Formula  Symmetry  Theory  Remark  net magnetization [μB/atom]
trisodium phosphate  R3c  r²SCAN  -  0.00
yttrium cobalt iodide (Y2Co2I)  Cmmm  r²SCAN  -  0.00
bismuth gold tungsten oxide (BiAuW2O8)  C2/c  r²SCAN  -  0.00
TaCrSi  Pnma  r²SCAN  -  0.00
TlAsO2  C2/c  r²SCAN+rVV10  -  0.00
Zr-Ir-Cu-Sn compound ZrIrCuSn  F-43m  r²SCANh  -  0.00
Ni9Sn2Bi2  I4mm  r²SCAN  the magnetic order is undecided  0.01
YCo4In  F-43m  PBE  -  0.79
NbAsSe2  R-3m  r²SCAN  the magnetic order is undecided  0.22
Th-Zn compound Th2Zn  I4/mcm  PBE  -  0.00
MnBr2  P-3m1  r²SCAN+rVV10  -  0.00
La3ThPO5  P3m1  PBE  -  0.00
GaGe14VO32  Cm  r²SCAN+rVV10  -  0.00
Ba-Pt-Bi compound Ba2PtBi  Fm-3m  r²SCAN  -  0.10
WAs2  C2/m  r²SCAN  -  0.00
strontium erbium chromium oxide (Sr3ErCrO6)  R-3c  r²SCAN  4f moments left out  0.00
ytterbium cobalt germanide (YbCo2Ge2)  I4/mmm  r²SCAN  -  0.00
dysprosium cobalt silicide (DyCoSi3)  P-6m2  r²SCAN  4f moments left out  0.00
strontium magnesium vanadium oxide (Sr3MgV2O9)  P-3m1  r²SCAN  -  0.00
platinum silicide (Pt5Si2)  I4/mmm  r²SCAN  -  0.00
CsZr2AsTe2  P-3m1  r²SCAN  -  0.00
Li-Mg-Hf-Sn compound LiMgHf2Sn2  P-4m2  PBE  -  0.00
Ba-Ni-Ga compound BaNi2Ga3  Cmcm  r²SCAN  -  0.00
Hg-Zn compound Hg3Zn  P6_3/m  r²SCAN  -  0.00
BaCu5S4  I-4m2  r²SCAN  -  0.00
Ca6AlSbO2  Fm-3m  r²SCAN  -  0.00
C15 NaPt2  -  r²SCAN+rVV10  -  0.00
calcium titanium sulfide (Ca2TiS4)  Cmmm  r²SCAN  -  0.00
AcSBr  R-3m  r²SCAN+rVV10  -  0.00
AgSbF8  P-1  r²SCAN+rVV10  -  0.00
Ba-Sr-Pd-Hg compound BaSrPdHg  F-43m  r²SCAN+rVV10  -  0.00
Li2Zn2(CO3)3  R32  r²SCAN  -  0.00